r²SCAN predicts that an N vacancy plus O close to the interface between Si3N4 and a polar face of GaN (amorphous Si3N4 on GaN(0001) (Ga face), interface no. 1, 1.5 Å from the interface into the Si3N4) (remark: one site in one model; a metastable level in HSE06; the same calculation in HSE06 missed its lab check) has a transition level above valence band of GaN (0/-1) of 1.43 eV.

HSE06 predicts that the W_Hf-Al_Hf complex in monoclinic hafnium dioxide (P2_1/c) (charge -2, spin 3/2, about C1 symmetry, nucleus: W with 6 O at 2.02 to 2.23 Å, part of the defect and with the most spin) (remark: transition-metal guests' couplings missed their lab check; the orbital term is left out, and may be large; the isotropic part lacks core polarization; in a test radical the isotropic part was over 25% off the all-electron value) has an axial ¹⁸³W hyperfine coupling b (A∥ = a + 2b) of 1.77 MHz.

HSE06 on r2SCAN+rVV10 geometries predicts that the polar Pca2₁ phase of Hf0.5Zr0.5O2 with 3.12 cat.% Sr and compensating vacancies on 1.56% of O sites ((001)-oriented film at 0% epitaxial strain, biaxial, one Zr16Hf15SrO63 special quasirandom structure, uniform switching in which polar layers become spacers and vice versa) (remark: not checked against measurements) has a switching barrier of 54.5 meV per formula unit.

r2SCAN+rVV10 predicts that the reaction O-Co(iPr-amd)* + H2 → O-CoH* + HiPr-amd (co-reactant's ligand exchange; following O-H* + Co(iPr-amd)2 → O-Co(iPr-amd)* + HiPr-amd; the grafted Co is bonded to one O and one OH of the surface; iPr-amd = N,N'-diisopropylacetamidinato) on α-cristobalite SiO2(101) with 4.9 single Si-OH groups per nm² (lateral cell area of 1.63 nm²) (remark: the reference surface isn't in its lowest form; the reference surface relaxed to a lower form) has a H-N distance at the transition state (a bond that the reaction forms) of 1.42 Å, a Co-H distance at the transition state (a bond that the reaction forms) of 1.71 Å, a H-H distance at the transition state (a bond that the reaction breaks) of 0.98 Å, a Co-N distance at the transition state (a bond that the reaction breaks, shorter of two) of 2.00 Å, a Co-N distance at the transition state (a bond that the reaction breaks, longer of two) of 2.39 Å and a lower bound on the transition state's imaginary frequency of 906 cm-1.

HSE06 predicts that the Li_Ga-Cl_O complex in β-gallia (charge 0, spin 1/2, on the Ga site with 4 O at a mean 1.84 Å and the O site with 3 Ga at a mean 1.91 Å, about C1 symmetry, nucleus: Ga with 4 O at 1.82 to 1.89 Å, 1.89 Å from the atom with the most spin) has a quadrupole coupling eQVzz/h of ⁶⁹Ga of -24.4 MHz, a field-gradient asymmetry η of 0.79, a net spin on the atom (in its Voronoi cell) of -0.006 electrons, a net s spin on the atom (in its PAW sphere) of -0.005 electrons, a net p spin on the atom (in its PAW sphere) of -0.009 electrons and a net d spin on the atom (in its PAW sphere) of 0.005 electrons.

LC-ωPBE-D3(BJ)/SMD//B3LYP-D4 predicts that neutral Si–N hydrolysis of SiF3-N(SiH3)2 (Si3N4 cluster model) in water (1 further explicit water, in pure water, associative path) (remark: this method missed its lab check) has a Gibbs energy of the reactant complex relative to the separated reactants (25 °C) of 26.6 kJ/mol, a Gibbs energy of the first intermediate relative to the separated reactants (adduct, 25 °C) of 18.4 kJ/mol, a Gibbs energy of the second transition state relative to the separated reactants (2 H transfers, 25 °C) of 59.0 kJ/mol, a Gibbs energy of the second intermediate relative to the separated reactants (adduct, 25 °C) of 1.3 kJ/mol, a Gibbs energy of the third transition state relative to the separated reactants (Si-N breaks, 25 °C) of 13.0 kJ/mol and a Gibbs energy of the product complex relative to the separated reactants (25 °C) of -13.6 kJ/mol.

transition-state theory with Eckart tunneling on ωB97M-V//ωB97X-D3(BJ) gives the gas-phase formation of InBrCl2 and BBr2Cl from InCl3 and BBr3 via ligand exchange (remark: not checked against measurements; overstated, as the saddle lies below the reactants) a log10 of the reaction probability per collision (100 °C, high-pressure limit) of -2.2, a log10 of the reaction probability per collision (200 °C, high-pressure limit) of -2.9, a log10 of the reaction probability per collision (300 °C, high-pressure limit) of -3.3 and a log10 of the reaction probability per collision (400 °C, high-pressure limit) of -3.6.

r2SCAN ΔSCF on r2SCAN+rVV10 geometries gives a surface Ge atom (bonded to 2 Si and Ge, and to Al of the adsorbate; 0.3 Å below the adsorbate-free surface's top heavy atom) beside intact adsorbed AlMe2Cl on clean Si0.5Ge0.5(100)-p(2×2) with buckled dimers (coverage = 0.82/nm2) (remark: its lab check passed, but had no case like this; one random arrangement of the alloy; a 3p hole stands in for the 3d one; at best metastable, as a reacted form is lower) a core-level Ge 3d5/2 binding energy (from the vacuum level of the adsorbate-free surface, calibrated to one measured line) of 33.68 eV, a core-level Ge 3d5/2 binding-energy shift (relative to the substrate's own line) of -0.23 eV, an initial-state part of the Ge 3d5/2 shift (relative to the substrate's own line) of -0.26 eV and a final-state (screening) part of the Ge 3d5/2 shift (relative to the substrate's own line) of 0.03 eV.

r²SCAN predicts that an O atom (bonded to 1 In and 3 Ga; to 1 In and 2 Ga without the defect; 2.87 Å from the defect) at interstitial H (charge -1; as H on metal; nearest metals Ga at 1.5 Å, Ga at 2.6 Å, Ga at 2.7 Å, In at 2.8 Å and Ga at 3.1 Å) in amorphous In-Ga oxide (In:Ga = 1:5) (remark: such values missed their lab check; a learned potential made the glass; usually not the lowest form at this charge; includes a lasting rearrangement of the glass) has a quadrupole coupling C_Q of ¹⁷O of -2.23 MHz and a field-gradient asymmetry η of 0.19.

harmonic transition-state theory on rev-vdW-DF2 gives the Mo(PF2)(PF3)3* fragmentation step giving Mo(PF2)(PF3)2* + PF3* on an Mo(110) slab (remark: this method missed its lab check on barriers; no saddle, as the path falls straight to the products) a log10 of the forward rate constant in s⁻¹ (200 °C) of 11.3, a log10 of the forward rate constant in s⁻¹ (300 °C) of 11.7, a log10 of the forward rate constant in s⁻¹ (400 °C) of 12.0 and a log10 of the backward rate constant in s⁻¹ (300 °C, per site at unit coverages) of 8.3.

r²SCAN predicts that the Al_Ru–S_Ru defect pair in ruthenium metal (Ru) (P6_3/mmc) (96-site supercell, pair separation 3.08 Å, lattice-site separation 2.65 Å, 2 common host neighbors) has a shortest S-Ru distance of 2.37 Å and a displacement of S off the lattice site of 0.49 Å.

HSE06 gives W migration by the interstitial mechanism in wurtzite BeO (P63mc) (path: the lowest for long-range travel within one plane, charge +2) (remark: not checked against measurements) a migration barrier of 1.56 eV.

HSE06 predicts that V_O defect in the interface region of GeO2 on Ge(001) (1.9 Å into the amorphous GeO2 from interface 1, total charge 0, reaction: Ge-Ge + H2O → Ge-OH + H-Ge) (remark: one path at one site in one model; may include a change elsewhere in the stack; more than one step, with one saddle converged; not checked against measurements) has a forward barrier of 1.74 eV.

LDA gives an α-In2Se3-type monolayer of Ga2S2Se (S-Ga-S-Ga-Se from the bottom) (relaxed from a polar seed structure with metal-anion tetrahedra below and octahedra above) (remark: not checked against measurements) a lattice constant of 3.620 Å, a thickness between its outer atomic planes of 5.96 Å, a height of the middle anion above the metals' mean of 0.351 Å, an out-of-plane 2D polarization (positive upward) of -10.80 pC/m and an electrostatic potential step (vacuum above minus below) of -1.220 V.

r²SCAN gives Na on In's site in bixbyite In2O3 (Ia-3) (on the In site with 6 O neighbours at a mean 2.19 Å, net spin 1 μB at charge +1 and 0 μB at charge 0) (remark: the same atoms are lower as another defect) a mass-weighted displacement ΔQ between the charge states (+1/0) of 3.06 amu^½ Å and a largest displacement of an atom between the charge states (+1/0) of 0.12 Å.

HSE06 gives the C_Si-Al_Si complex in beta-trisilicon tetranitride (P6_3/m) (spin state with total moment 2 μB for defect charge +1 and 1 μB for defect charge 0) (remark: the same atoms are lower as another defect; such energies were too low in their lab check) a vertical emission energy if radiative (electron capture at charge +1) of 4.70 eV and a vertical photoionization energy (hole release from charge +1) of 1.07 eV.

r²SCAN predicts that Cu on Al's site in zinc-blende AlAs (F-43m) (in its lowest form at each charge) (remark: not checked against measurements) has a relaxation volume (charge -2, Fermi level at the valence band top) of -2.3 Å³, a relaxation volume (charge -2, Fermi level at the conduction band bottom) of 4.0 Å³, a slope of the formation energy with tensile biaxial strain in the (001) plane (charge -2, Fermi level at the valence band top) of 11 meV/% and a slope of the formation energy with tensile strain under uniaxial stress along [110] (charge -2, Fermi level at the valence band top) of 6 meV/%.

transition-state theory on PBEsol gives a Re adatom on Hf(0001) (remark: the same calculation in r2SCAN+rVV10 missed its lab check on barriers) a rate per path of hopping in the easiest direction (25 °C) of 3e+06 s⁻¹, a rate per path of hopping in the easiest direction (100 °C) of 4.7e+07 s⁻¹, a rate per path of hopping in the easiest direction (250 °C) of 1.1e+09 s⁻¹ and a rate per path of hopping in the easiest direction (400 °C) of 6e+09 s⁻¹.

r2SCAN on r2SCAN+rVV10 geometries gives a free-standing (101) film of 6 cation layers cut from tetragonal (P42/nmc) Hf0.5Zr0.5O2 (indexed on a 3.6 × 3.6 × 5.2 Å cell, Hf and Zr in alternate planes, with 2 H2O taken up on each face, doped with 2 Gd for Hf and 1 O vacancy per 45 Å² cell, dopants in the outermost cation layer at the face with the higher vacuum level before doping) (remark: not checked against measurements; sensitive to the arrangement of H) a change on doping in the vacuum-level step (face with the higher vacuum level before doping minus face with the lower vacuum level before doping) of -1.66 eV.

rev-vdW-DF2//r2SCAN+rVV10 predicts that the reaction H(g) → H(surface) on initially clean cubic TaN(100) after adsorption of 2.6 H atoms per nm² (A = 0.77 nm² per surface cell) (remark: not checked against measurements; r2SCAN+rVV10's magnetism here may be an artefact; the starting surface has a lower form) has a mean reaction energy (from zero up to this coverage) of -2.74 eV.

PBEsol on r2SCAN+rVV10 geometries gives a shorted capacitor of polar (Pca21) Hf0.5Zr0.5O2 (001) on Ti-ended TiN(111) and under Au(111) (8 cation planes thick, ordered alloy, rock-salt TiN and fcc Au strained to fit the film, abrupt single-domain model, polarization counted from cubic fluorite, polarized away from the top interface) (remark: the same calculation in HSE06 missed its lab check; the film became distorted at an interface) an electron barrier (interface that the polarization points away from) of 2.13 eV, an electron barrier (interface that the polarization points toward) of 0.25 eV, a hole barrier (interface that the polarization points away from) of 1.93 eV and a hole barrier (interface that the polarization points toward) of 3.80 eV.

rev-vdW-DF2 predicts that an ordered monolayer of the thiol C18H38S (R-SH → RS* + ½ H2, R = octadecyl) on bare Al(111) (3.63 molecules per nm², 1 per cell) (remark: not checked against measurements) has a work function of the uncoated surface of 4.27 eV.

RPBE//r2SCAN+rVV10 gives the reaction PH3(g) → PH2* + H* (dissociative adsorption; PH2 goes to the Al atom and H to the N atom) at two bonded surface atoms (bare Al and bare N) on clean AlN(10-10) (1.23 nm² cell) (remark: not checked against measurements) an adsorption energy before reaction (negative if bound) of -0.58 eV and a reaction energy (from the separated reactants to the product) of -1.83 eV.

rev-vdW-DF2//r2SCAN+rVV10 gives the reaction OH* + tBuOH → OtBu* + H2O (surface group's replacement) on hydroxylated wurtzite ZnO(0001) surface with a bridging OH density of 5.6 nm⁻² (lateral cell area of 1.08 nm²) (remark: not checked against measurements; the polar slab has an unscreened field; the product isn't quite the equation's) a reaction energy (from the separated reactants to the separated products) of 0.07 eV, a reaction energy (from the separated reactants to the adsorbed products, before desorption) of -1.15 eV and a desorption energy of the gaseous product of 1.22 eV.

r2SCAN on HSE06 geometries predicts that the B_Si-Al_Si complex in sinoite (disilicon dinitride oxide) (charge +1, spin 3/2, about C1 symmetry, nucleus: Si with 1 O at 1.61 Å and 3 N at 1.69 to 1.78 Å, 1.78 Å from the atom with the most spin) (remark: the isotropic part lacks core polarization) has an isotropic ²⁹Si hyperfine coupling a of 10.4 MHz and an axial ²⁹Si hyperfine coupling b (A∥ = a + 2b) of -0.15 MHz.

r2SCAN-D4/SMD//B3LYP-D4 gives the aqueous cleavage of the B-O bond of B(OH)F-OSi(OH)3 (a cluster model of borosilicate glass) by F⁻ with NH4⁺ (explicit solvation by 3 extra waters, 1 molar etchant in preassociated form, associative channel) (remark: this method missed its lab check; the change with temperature is unreliable; rough, as its top isn't a saddle) a log10 of the Eyring rate per bond in s⁻¹ (80 °C, 1 mol/L of preassociated etchant) of 2.5.

LDA gives PbTiO3 in its perovskite form ((111) orientation, film under -2% biaxial strain, in Cm, with pseudocubic a ≤ b ≤ c) (remark: not checked against measurements; functionals give different space groups; one mode may be slightly unstable) a mean polar displacement of Ti along a of 0.111 Å, a mean polar displacement of Ti along b of 0.111 Å and a mean polar displacement of Ti along c of 0.133 Å.

HSE06-D3(BJ)//r2SCAN+rVV10 gives the etch step (*Si)2CH2 → the surface without it + CH2(g) (CH2 leaving; once the site has reacted with 1 H2) on monolayer-H-covered 4H-SiC(000-1), one H per top-layer C atom (A = 0.98 nm² per surface cell) (remark: r2SCAN+rVV10 missed its lab check on desorption; on the hexagonally stacked one of this polytype's two terraces) a reaction energy (to the separated products) of 4.83 eV.

harmonic transition-state theory on rev-vdW-DF2 gives the reaction AlI3* → AlI2* + I* on Al-terminated θ-CuAl2(001) precovered with 15.7 Al per nm² (1.46 nm² cell) (remark: this method missed its lab check on clean surfaces' barriers; an adsorbed state may be short-lived; may be too fast, as any rise to the separated fragments isn't counted) a log10 of the forward rate constant in s⁻¹ (200 °C) of 10.8, a log10 of the forward rate constant in s⁻¹ (300 °C) of 11.1 and a log10 of the forward rate constant in s⁻¹ (400 °C) of 11.3.

TASK gives a near-interface H interstitial at Al2SiO5 on GaN(0001) (2.4 Å into the GaN from interface 2, the N face, (000-1), of GaN against Al2SiO5, bonded to 1 Ga + 1 N at charge +1, bonded to 2 Ga at charge -1) (remark: one site in one model; a metastable level in HSE06; the same calculation in HSE06 missed its lab check) a transition level above valence band of GaN (0/-1) of 1.30 eV.

harmonic transition-state theory on rev-vdW-DF2 gives Al(CH3)2Cl(ads) → Al(CH3)Cl(ads) + CH3(ads) on IrAl(110) (Al/Ir termination, Al precoverage 3.9 nm⁻²) (lateral cell area: 1.02 nm²) (remark: this method missed its lab check on clean surfaces' barriers; it may split as it lands; the saddle is mainly another motion than the bond's breaking; may be too fast, as any rise to the separated fragments isn't counted; further bonds break past the saddle) a log10 of the forward rate constant in s⁻¹ (200 °C) of 6.3, a log10 of the forward rate constant in s⁻¹ (300 °C) of 7.4 and a log10 of the forward rate constant in s⁻¹ (400 °C) of 8.1.

r²SCAN gives an O atom (bonded to 3 In; 2.84 Å from the defect) at interstitial H (charge -1; as a hydroxyl; nearest metals Ga at 2.3 Å, In at 2.3 Å, In at 2.6 Å, In at 2.9 Å and Ga at 2.9 Å) in amorphous In-Ga-Zn oxide (In:Ga:Zn = 3:2:1) (remark: such values missed their lab check; a learned potential made the glass; it may ionize in a larger cell; metals trap two of the electrons, and in HSE06 such forms are almost never as stable as charge +1) a quadrupole coupling C_Q of ¹⁷O of 5.58 MHz and a field-gradient asymmetry η of 0.14.